DFT results

Task: estimate the HSE06 ΔSCF on r2SCAN+rVV10 geometries result for an Al atom (in C4H10Al; bonded to 2 C, and to 2 N of the surface) of reacted AlEt3 (split into C4H10Al (on Al and N) and C2H5 (on Al)) on clean AlN(10-10) slab (surface concentration Γ = 1.08 nm⁻²) (remark: its lab check passed, but had no case like this; its calibration, in a metal, may not carry over; other products may be lower).
Answer: binding energy E$_b$ of the aluminum 2p3/2 level with respect to the vacuum level of the surface without adsorbates (calibrated to one measured line) 78.38 eV